DFT results

Mo3Si (space group Pm-3n), carbon atoms randomly occupying molybdenum lattice sites, concentration 8% on the molybdenum sublattice, 6.2 per 100 sites overall / GGA-PBEsol (remark: many defects may have changed form on relaxing) / minimum C–C nearest-neighbor distance: 2.96 Å / shortest C–Si distance: 1.90 Å / shortest C–Mo distance: 2.06 Å / minimum Si–Si nearest-neighbor distance: 3.81 Å / shortest Si–Mo distance: 2.46 Å / minimum Mo–Mo nearest-neighbor distance: 2.35 Å